DFT results

A neutral native arsenic interstitial (As_i) in rhombohedral Ni2AgAsO6 (R3) (supercell of 40 atoms) was studied in r2SCAN+rVV10 (remark: doubtful: a label or description may not fit the structure that was computed), where its calculated widest band gap in the vicinity of the Fermi level equals 0.536 eV and its calculated energy separation between the highest filled and lowest empty states equals 0.168 eV.
Within PET-OMAD-S (machine-learned potential), tetragonal GaCuZnBeSe4 (I-4) is found to have a volume per atom of 20.4 Å^3/atom.
Within r²SCAN, tetragonal In4AgY5 (P4/mmm) is found to have a volume per atom of 25.9 Å^3/atom.
Within LDA, In3Ga2P5 (Imm2) is found to have a calculated minimum direct band gap of 0.691 eV.